p(2×1)-O/Mo(110) (0.5 ML, threefold hollow), C atom (in CH3; bonded to 3 H, and to 2 Mo of the surface) of reacted InMe3 (split into CH3In (on Mo) and 2 × CH3 (on Mo)), surface concentration Γ = 0.89 nm⁻² / RPBE ΔSCF on r2SCAN+rVV10 geometries (remark: not checked against measurements; other products may be lower) / C 1s core-level shift relative to C bonded to 3 H and In in gas-phase InMe3, with the work function of the adsorbate-free surface added: -0.89 eV
4H-type PbHfO3, relaxed to zero stress / r2SCAN+rVV10 (remark: not checked against measurements; the 4H hexagonal cell's phonons weren't tested) / E_rel (perovskite reference): 484.2 meV per formula unit
CH3N(C)CH/Co(0001) adsorption system / r2SCAN+rVV10//rev-vdW-DF2 (remark: the same calculation in rev-vdW-DF2 missed its lab check) / formation energy referenced to gas-phase CH4, NH3 and H2: 4.73 eV
rutile SnO2 (#136), complex of a tin vacancy defect and fluorine replacing oxygen, charge state -3 / DFT-r2SCAN / Q_O (Bader, single atom at r = 2.2 Å from the defect centre): -1.23 e / O Bader charge averaged over 2 atoms located 2.4 Å from the center of the defect: -1.18 e / Q_Sn (Bader, single atom at r = 2.4 Å from the defect centre): 2.58 e / Q_O (Bader, single atom at r = 2.7 Å from the defect centre): -1.24 e / Q_Sn (Bader, single atom at r = 2.8 Å from the defect centre): 2.59 e / O Bader charge averaged over 2 atoms located 3.1 Å from the center of the defect: -1.29 e
asymmetric 22.6° grain boundary (13 -11 3)/(7 13 -9) (Σ13) in fluorite CoSi2 / r2SCAN + Landauer transport (remark: this method missed its lab check on pure metals' clean boundaries) / specific resistance: 1.98 fΩ m² / 1 − T̄ for electrons incident from the (13 -11 3) grain (T̄ = mean transmission probability): 61.3 % / 1 − T̄ for electrons incident from the (7 13 -9) grain (T̄ = mean transmission probability): 61.9 % / Landauer conductance per unit area: 0.3105 ×10¹⁵ S/m²
low-density a-InGaZnO4 (ρ = 4.75 g/cm³), In atom (with a share of the trapped electrons; neighbours O at 2.14, 2.16, 2.18, 2.33 and 2.41 Å; nearest metal In at 2.97 Å; 2.78 Å from the defect) at interstitial H (charge -1; as a hydroxyl; nearest metals Zn at 2.5 Å, In at 2.8 Å, Ga at 2.9 Å, In at 2.9 Å and Ga at 3.5 Å) / r2SCAN ΔSCF (remark: not checked against measurements; a learned potential made the glass; it may ionize in a larger cell; metals trap two of the electrons, and in HSE06 such forms are almost never as stable as charge +1; includes a lasting rearrangement of the glass; without the cell's charged background, about 0.2 eV higher per unit of positive charge) / E_B(In 3d) − ⟨E_B(In 3d, defect-free film)⟩: -0.49 eV
diamond (C), complex of magnesium at a substitutional site and boron at a substitutional site, global-minimum configuration found for each charge state / DFT-HSE06 / lowest eigenvalue of the elastic dipole tensor in charge state 0 (positive for lattice expansion): 26.9 eV / second-largest principal component of the elastic dipole tensor for charge state 0 (positive if the defect expands the lattice): 29.7 eV / highest principal component of the elastic dipole tensor, P_max (charge state 0, positive for expansion of the host): 38.4 eV
amorphous Ga-Zn oxide (Ga:Zn = 1:1), metal with the most spin at an O vacancy holding one H (charge 0; with one electron trapped on metals) / LAK on r2SCAN geometries (remark: not checked against measurements; a learned potential made the glass; the isotropic part lacks core polarization; such forms are almost never the stable ones; some sites may ionize in a larger cell) / isotropic ⁶⁹Ga hyperfine coupling (mean over 16 sites where that is Ga): 2134 MHz / isotropic ⁶⁹Ga hyperfine coupling (lowest of 16 sites where that is Ga): 687 MHz / isotropic ⁶⁹Ga hyperfine coupling (highest of 16 sites where that is Ga): 3845 MHz / scatter (1σ) of the isotropic ⁶⁹Ga hyperfine coupling (over 16 sites where that is Ga): 932 MHz
the gas-phase dissociative ionization e⁻ + Co(allyl) → Co + allyl⁺ + 2 e⁻ / PBE0-D3(BJ)//ωB97X-D3(BJ) (remark: not checked against measurements) / thermochemical threshold at 0 K: 9.92 eV
a shorted capacitor of tetragonal (P4mm) BaTiO3 (001) between Al(001) electrodes, 17 cation planes thick, ending in BaO, fcc Al strained to fit the film, abrupt single-domain model, at the interface that the polarization points away from / r2SCAN+rVV10 (remark: not checked against measurements; an electrode reconstructed) / interfacial separation (outermost film cations to first electrode plane): 2.81 angstrom / buckling of the first electrode layer: 1.01 angstrom / Bader charge per unit area of the electrode half nearer the interface: 3.34 e/nm² / average net Bader charge of the outermost O in the film: -1.58 e / greatest out-of-plane protrusion of the film's O atoms past its interfacial cation layer: 0.52 angstrom
o-HfO2 (#29), nitrogen replacing oxygen, at the 4a Wyckoff position with 3 Hf + 1 O neighbours, average distance 2.21 Å / DFT-HSE06 / d_min(N–O), q = +5: 1.26 angstrom / distance of the N atom from the lattice site, charge +5: 1.88 angstrom / d_min(N–O), q = +4: 1.32 angstrom / distance of the N atom from the lattice site, charge +4: 1.56 angstrom / d_min(N–O), q = +3: 1.43 angstrom / distance of the N atom from the lattice site, charge +3: 1.43 angstrom
Si, complex of carbon in an interstitial position and platinum at a substitutional site, charge -1, spin 1/2, about Cs symmetry, nucleus: Si with 4 Si at 2.34 to 2.36 Å, 5.27 Å from the atom with the most spin, mean of 2 alike / DD-PBE0 on HSE06 geometries (remark: the isotropic part lacks core polarization) / isotropic HFCC of ²⁹Si: -14.4 MHz / anisotropic ²⁹Si hyperfine constant b (A∥ = a + 2b): -1.46 MHz